Crystal & Space group & System & Functional & Remark & Result \\
\hline
isolated neutral Rb–Tc atom pair & - & lowest unrestricted SCF solution located & scalar-relativistic ωB97M-V & unlike r2SCAN's & 2M_S at R = 0.3 Å 2; 2M_S at R = 1.6 Å 2; 2M_S at R = 1.8 Å 2; 2M_S at R = 2.2 Å 2 \\
β-MgPd3 & Pm-3m & r2SCAN structure & HSE06 + Boltzmann transport with a constant mean free path & the same calculation in r2SCAN missed its lab check & ordinary Hall coefficient for ω$_{cτ}$ ≪ 1 at 295 K (R$_H$ < 0 for electrons) -0.365 ×10⁻¹⁰ m³/C \\
gas-phase dissociative electron attachment e⁻ + ScCl2(OEt) → ScCl2⁻ + OEt & - & - & r2SCAN-D4//ωB97X-D3(BJ) & not checked against measurements; a structure keeps a stray imaginary mode & thermodynamic threshold energy at 0 K 3.53 eV \\
the aqueous cleavage of the Si-Cl bond of SiCl3-Cl by OH⁻ & - & 3 further explicit waters, etchant at 1 mol/L, associative path & LC-ωPBE-D3(BJ)/SMD//B3LYP-D4 & this method missed its lab check & complexation free energy at 25 °C (reactant complex minus separated reactants) 33.5 kJ mol⁻¹; ΔG‡(TS1) vs. separated reactants (Si–O formation + H transfer, 25 °C) 56.2 kJ mol⁻¹; Gibbs free energy of the intermediate (adduct) relative to the separated reactants at 25 °C -83.0 kJ mol⁻¹; Gibbs energy of the Si–Cl cleavage transition state (TS2) at 25 °C measured from the reactants at infinite separation -78.5 kJ mol⁻¹; Gibbs free energy change from the separated reactants to the product complex at 25 °C -117.1 kJ mol⁻¹ \\
Σ17 (410)[001] symmetric tilt GB of CsCl-type RuAl & - & - & DFT-PBEsol & not checked against measurements; a lower structure may exist & work of separation, W$_{sep}$ 3.94 J m-2 \\
reaction Ti(CH3CH(CH3)O)2(NH2)* → Ti(CH3CH(CH3)OH)(CH3CH(CH3)O)(NH)* on N/Ti-terminated TiN(100) & - & - & harmonic transition-state theory on rev-vdW-DF2 & this method missed its lab check on barriers & 200 °C forward rate constant, log10(k/s⁻¹) -4.5; 300 °C forward rate constant, log10(k/s⁻¹) -1.4; 400 °C forward rate constant, log10(k/s⁻¹) 0.8; log₁₀ of the backward rate constant k$_b$ (s⁻¹) at 300 °C 12.6 \\
bridged organosilica glass (SiCOH) with 25% CH$_2$ and 75% O bridges (simulated as Si$_{32}$C$_{16}$O$_{48}$H$_{32}$) & - & reaction Si-C + HF → Si-F + H-C of one molecule with one Si-C bond, mean value for 3 representative bonds & PBE0-D3(BJ) on r2SCAN+rVV10 geometries & the same calculation in r2SCAN+rVV10 missed its lab check on reaction energies; the glass is a bond-switching model & ΔE$_r$ with respect to the isolated gas molecule and the empty glass host (exothermic if < 0) -0.56 eV \\
InGaZnO$_4$ in the amorphous state & - & O atom (bonded to 1 In, 1 Ga and 1 Zn at 1.82 to 2.12 Å), pristine structure from quench run 8 & LAK on r2SCAN geometries & such values missed their lab check; a learned potential made the glass & ¹⁷O C_Q 4.13 MHz \\
a-Ta$_2$O$_5$ (4.7 OH/nm²) & - & reaction C4H9S* + H2O → BuSH + OH* at a full inhibitor layer of butanethiol (bound by BuSH + OH* → C4H9S* + H2O; 3.1 per nm²), A = 1.27 nm², P = 10 Pa & transition-state theory on r2SCAN+rVV10 & this method missed its lab check on layers' densities and losses; one patch of a glass that a learned potential made; the slab has a lower form & log10(r$_{net}$ / s⁻¹) per site at 150 °C, competing reactions neglected 4.6; log10(r$_{net}$ / s⁻¹) per site at 250 °C, competing reactions neglected 4.2; log10(r$_{net}$ / s⁻¹) per site at 350 °C, competing reactions neglected 3.7; log10(r$_{net}$ / s⁻¹) per site at 450 °C, competing reactions neglected 3.3 \\
cuprite (Cu$_2$O) & - & Be$_\text{Cu}$ defect, chemical potentials referenced to the elemental phases & rev-vdW-DF2 with HSE06 band edges & not checked against measurements & defect formation energy with E$_F$ halfway between the VBM and CBM -1.61 eV; energetically most favorable charge state, Fermi level halfway between VBM and CBM 1 e \\
Mo self-diffusion along the coincidence interface of Mo(110) with Si-terminated 3C-SiC(111) & - & 6:5 lattice match, 19.5° rotation, strains of 2.3% and 0.2% in SiC & DFT-PBEsol & the same calculation in r2SCAN missed its lab check; an idealized interface & diffusion activation energy along [-111], including any defect formation 2.51 eV; diffusion activation energy along [1-12], including any defect formation 2.62 eV; activation energy difference relative to bulk diffusion, along the easiest direction -1.71 eV \\
amorphous HfO2 with 6.7 OH per nm² & - & reaction O-H* + MoO2Cl2 → O-MoO2Cl* + HCl at a full inhibitor layer of butylphosphonic acid (bound by BuPO3H2 + OH* → PC4H10O3* + H2O; 3.3 per nm²), less one molecule per cell,, 1.19 nm² cell & r2SCAN+rVV10 & not checked against measurements; one patch of a glass that a learned potential made & ΔE$_{TS}$ (vs. separated reactants) -0.24 eV; activation barrier from the adsorbed state 0.87 eV; transition-state destabilization by the inhibitor (positive if raised), inhibited minus uninhibited surface at their respective best sites 0.88 eV; reaction energy from the separated reactants to the adsorbed products -0.52 eV; ΔE, separated reactants → separated products -0.47 eV \\